Simulation summary

## wurtzite GaN (P63mc), F on N's site next to Fe on Ga's site, charge +1, spin 2, about Cs symmetry, nucleus: Ga with 4 N at 1.94 to 1.96 Å, 2.88 Å from the atom with the most spin, mean of 2 alike
DFT-HSE06 results
remark: the isotropic part lacks core polarization
⁶⁹Ga principal hyperfine coupling constant (smallest in magnitude): 8.04 MHz
middle principal value of A(⁶⁹Ga) by magnitude: 8.54 MHz
gallium-69 hyperfine parameter along the principal axis of strongest coupling: 10.8 MHz